First-principles data

compound	symmetry	theory	theoretical Eg^dir − Eg (TASK) [eV]
Fe2VAl	Fm-3m	TASK	0.31